Within HSE06 hybrid DFT, BaYAuTe2Se (Cmcm) is found to have a calculated minimum direct band gap of 1.67 eV, a bandgap calculated with spin–orbit coupling (SOC) of 1.18 eV and a calculated direct band gap with SOC of 1.52 eV.
Within r2SCAN+SOC, Ca2RhSbO6 (P2_1/c) is found to have a hole-band spin splitting of 0.00 meV, a valence-band spin-splitting coefficient α of 0.00 eV Å, a SOC-induced conduction-band spin splitting of 0.00 meV and a spin-splitting parameter α of the conduction band of 0.00 eV Å.
Ti6Fe5Rh (Cmmm) was studied in r2SCAN meta-GGA, where its resistivity–mean free path product along the worst axis equals 16.2 ×10⁻¹⁶ Ω m² and its transport spin polarization equals 52 %.
Within r2SCAN meta-GGA, Ca2N2At (C2/c) is found to have an E_form of -1.0 eV per atom.
AuSn3P2 (I4/mmm) was studied in r2SCAN meta-GGA, where its average volume per atom equals 22 Å³ per atom.
Within r2SCAN meta-GGA, MnCoRuAl (F-43m) is found to have a logarithmic volume derivative of the magnetic moment of 1.10 and a hydrostatic bulk modulus of 180 GPa.
Within r2SCAN+rVV10, CsBiSe2 (R3m) is found to have an effective mass of holes in the a–b plane of 1.3 m0 and an effective mass of holes in the c direction of 4.2 m0.
ordered Sn0.25Ge0.75O2 (Immm) was studied in r2SCAN meta-GGA, where its effective mass of holes in the c direction equals 1.3 m0, its mh* along b equals 1.3 m0 and its mh* (∥ a) equals 1.9 m0.